First-principles data

Crystal  Space group  Case  Theory  Remark  Result
ordered Hf<sub>0.5</sub>Zr<sub>0.5</sub>O<sub>2</sub>  Pc  complex of an Al dopant on a Hf site and an Al dopant on a Zr site, polar orthorhombic phase, Hf and Zr in alternate (001) planes, charge -1, spin 1/2, about C1 symmetry, nucleus: Al with 6 O at 1.85 to 1.99 Å, part of the defect, 1.99 Å from the atom with the most spin  r2SCAN on HSE06 geometries  this charge is never the stable one  ²⁷Al quadrupolar coupling constant -5.36 MHz; N↑ − N↓ in the atom's Voronoi cell -0.009 electrons
sapphire (alumina)  -  Pb dopant on an Al site, charge 0, spin 1/2, about C3 symmetry, nucleus: Al with 6 O at 1.81 to 1.99 Å, 3.17 Å from the atom with the most spin, mean of 3 alike  HSE06  -  ²⁷Al quadrupolar coupling constant -4.18 MHz; quadrupolar asymmetry parameter η<sub>Q</sub> 0.86; N↑ − N↓ in the atom's Voronoi cell -0.001 electrons; site-projected net spin of s character (PAW sphere) -0.001 electrons